Computed values

| Crystal | System | Method | Remark | Result |
|---|---|---|---|---|
| gaseous BH3(NHMe2) | name: (dimethylamine)trihydridoboron | ωB97M-V without VV10//ωB97X-D3(BJ) | not checked against measurements | orientationally averaged static electronic polarizability 8.21 Å³ |
| corundum-type Ga2O3 | Mn-on-Ga substitution | r²SCAN with HSE06 band edges | a charge may not be stable; the carriers may be the host's own; this method missed its lab check | most positive stable charge 3 e |
| N–Ca pair (neutral atoms, isolated) | lowest electronic state found, classical scattering by the repulsive part of the potential, by centre-of-mass energy | scalar-relativistic r²SCAN | not checked against measurements; the basis may hold a barely bound electron too tightly | momentum-transfer cross section at 300 eV 1.17 Å²; momentum-transfer cross section at 1000 eV 0.511 Å²; momentum-transfer cross section at 3000 eV 0.202 Å² |
| cubic In2O3 | defect pair of the In vacancy and a Ga-on-In substitution, charge 0, spin 1/2, on the In site with 6 O at a mean 2.19 Å and the In site with 6 O at a mean 2.19 Å, about C1 symmetry, nucleus: O with 4 In at 2.17 to 2.23 Å, 3.6 Å from the atom with the most spin | DD-PBE0 on HSE06 geometries | - | isotropic part of the ¹⁷O hyperfine tensor -5.09 MHz; oxygen-17 anisotropic hyperfine constant b, defined by A∥ = a + 2b -3.36 MHz; quadrupolar coupling constant χ of oxygen-17 -1.11 MHz; Voronoi atomic spin population ρ 0.018 electrons |
| CHf2In MAX phase | - | r²SCAN + Boltzmann transport with electron-phonon scattering | this method missed its lab check | ρ_ph along the a axis at 295 K 9.02 μΩ·cm; c-axis phonon-limited resistivity at 295 K 44.1 μΩ·cm; phonon-limited electrical resistivity at 295 K from the direction-averaged conductivity 12.3 μΩ·cm; electron mean free path at 295 K, ρλ/ρ_ph 16.2 nm |
| Hf0.5Zr0.5O2 in the tetragonal P42/nmc phase with 12.5% scandium and 12.5% tantalum substitution on the cation sublattice | stress-free, one quasi-random Hf12Zr12Sc4Ta4O64 cell | r²SCAN+rVV10 | - | volumetric mass density 8.089 g cm⁻³; effective frequency of the polar phonons 191 cm-1 |
| (10-13)[1-210] symmetric tilt grain boundary in hcp Os | - | r2SCAN | - | radius of the largest sphere that contains no nucleus 2.10 Å |
| TS3 for Si–N bond cleavage in Si(NH2)3-NHBH2 (SiBN cluster model) by aqueous HF2⁻ | 3 further explicit waters, etchant at 1 mol/L, associative path; at this point: Si-N breaks and H transfer | ωB97M-V/SMD//B3LYP-D4 | - | bond order (Wiberg) of the Si–N linkage to the departing fragment 0.42; central Si atomic charge (IAO) 1.76 e; IAO-derived partial atomic charge on the N being displaced -0.91 e |
| Fe–Ru pair (neutral atoms, isolated) | lowest electronic state found, classical scattering by the repulsive part of the potential, by centre-of-mass energy | scalar-relativistic r²SCAN | not checked against measurements | momentum-transfer cross section at 100 eV 3.60 Å²; momentum-transfer cross section at 300 eV 2.36 Å²; momentum-transfer cross section at 1000 eV 1.36 Å²; momentum-transfer cross section at 3000 eV 0.730 Å² |
| an isolated pair of neutral B and Cl atoms | lowest electronic state found, head-on collision, by centre-of-mass energy | scalar-relativistic CCSD(T) | not checked against measurements | closest-approach distance at 1000 eV 0.2895 Å; closest-approach distance at 3000 eV 0.1617 Å |
| antipolar o-Hf0.5Zr0.5O2 (Pbca) containing 6.25% Y and 6.25% Ga on a cation basis plus compensating V_O on 3.12% of the O sublattice | stress-free, one quasi-random Hf14Zr14Y2Ga2O62 cell | r²SCAN+rVV10 | not checked against measurements | minimum pseudocubic lattice parameter 5.028 Å; intermediate pseudocubic lattice parameter 5.091 Å; largest of the three pseudocubic cell lengths 5.234 Å |
| amorphous Si3N4 with 4.3 NH2 and 4.3 NH per nm² | (tert-butylimido)tris(dimethylamido)tantalum adsorbed, 1.16 nm² cell | HSE06-D3(BJ)//r²SCAN+rVV10 | not checked against measurements; crowded by its periodic images; one patch of a glass that a learned potential made; the slab has a lower form | adsorption energy of the intact molecule, negative when bound -1.29 eV |